r2SCAN gives TaNiSi (space group Pnma) a colour CIELAB (L*) of 75, a colour CIELAB (a*) of 1, a colour CIELAB (b*) of 2 and a colour CIELAB (C*) of 2.
r2SCAN gives the Co-Ni-Pt compound Co₃Ni₃Pt (space group #176) a mean Bader basin volume (Co) of 10.2 Å³, a mean Bader basin volume (Ni) of 10.9 Å³ and a mean Bader basin volume (Pt) of 16.7 Å³.
r2SCAN predicts that scandium cobalt sulfide (Sc₇Co₂S₂) (space group #44) has a plasma frequency of 1.43 eV, a rms Fermi velocity of 1.59 ×10⁵ m/s, a resistivity times mean free path of 42.1 ×10⁻¹⁶ Ω m², a lowest plasma frequency of 0.92 eV, a highest plasma frequency of 2.07 eV and a resistivity times mean free path along best axis of 21.9 ×10⁻¹⁶ Ω m².
r2SCAN+rVV10 gives barium indium iodide (BaIn₄I₆) (space group #8) an electrons per atom (filled shells, Ba 5p) of 6.0, a band centre from the valence band top (filled shells, Ba 5p) of -13.62 eV, an electrons per atom (filled shells, In 5s) of 1.9, a band centre from the valence band top (filled shells, In 5s) of -3.30 eV, an electrons per atom (filled shells, In 5p) of 1.1 and an electrons per atom (filled shells, I 5p) of 5.4.
r2SCAN+U gives rubidium europium chloride (Rb₂EuCl₄) (space group #139) a mean spins with what they induce (Eu) of 6.97 μB.
r2SCAN predicts that the Y-Mg-Pd compound Y₃MgPd₂ (space group #123) has a field gradient Vzz (Mg) of 0.06 ×10²¹ V/m², a field gradient's asymmetry (Mg) of 0.00, a quadrupole coupling size (Mg) of 0.304 MHz and a highest NQR line (Mg) of 0.091 MHz.
r2SCAN gives the Au-Zn-Ga compound Au₂ZnGa₂ (space group #194) a field gradient Vzz (Zn) of 2.88 ×10²¹ V/m², a field gradient's asymmetry (Zn) of 0.00, a quadrupole coupling size (Zn) of 8.48 MHz, a highest NQR line (Zn) of 2.55 MHz, a field gradient Vzz (Ga) of -1.92 ×10²¹ V/m² and a field gradient's asymmetry (Ga) of 0.00.
r2SCAN shifted to the HSE06 gap gives silver zirconium fluoride (AgZrF₅) (space group #71) a refractive index at long wavelengths of 1.50, an electronic permittivity of 2.24, a refractive index at 589 nm of 1.51, a birefringence at long wavelengths of 0.061, a birefringence at 589 nm of 0.066 and a Abbe number of 56.
r2SCAN+U shifted to the HSE06 gap predicts that cesium indium chromium fluoride (CsIn₂CrF₆) (space group #58) has an onset of direct absorption at 1 per μm of 3.91 eV, a calculated onset above band gap of 0.17 eV, an onset of direct absorption at 10 per μm of 4.77 eV, a direct absorption at 589 nm of 0.00 per μm and an efficiency of an ideal solar cell 0.5 μm thick by direct absorption of 0.1 %.
r2SCAN predicts that the Mg-Zn-In compound Mg₆Zn₆In (space group #71) has a resistivity times mean free path along worst axis of 11.9 ×10⁻¹⁶ Ω m².
r2SCAN gives the Mg-Zr-In compound MgZr₅In₃ (space group #193) an interband ε2 (3 eV) of 17 and an interband ε2 (5 eV) of 9.4.
r2SCAN predicts that Ag4Au3Ge (space group Immm) has a field gradient Vzz (Ge) of 3.73 ×10²¹ V/m², a field gradient's asymmetry (Ge) of 0.79, a quadrupole coupling size (Ge) of 17.7 MHz and a highest NQR line (Ge) of 2.79 MHz.
r2SCAN+rVV10 shifted to the HSE06 gap gives the K-Na-Au-Bi compound KNa₃Au₂Bi₂ (space group #6) a refractive index at long wavelengths of 3.83, an electronic permittivity of 14.7, a refractive index at 589 nm of 3.39, a birefringence at long wavelengths of 1.587, a birefringence at 589 nm of 1.138 and an onset of direct absorption at 1 per μm of 1.03 eV.
r2SCAN shifted to the HSE06 gap predicts that thallium palladium fluoride (TlPd₂F₅) (space group #74) has a refractive index at 589 nm (along a) of 1.90, a refractive index at 589 nm (along b) of 1.99 and a refractive index at 589 nm (along c) of 1.98.
r2SCAN predicts that the Ba-Sr-Ag compound Ba₂Sr₃Ag₂ (space group #12) has a site moments (Ba) of 0.04 μB.
r2SCAN predicts that the Mg-Ga-Al compound Mg₃Ga₄Al₄ (space group #71) has a volume of 18.6 Å³ per atom.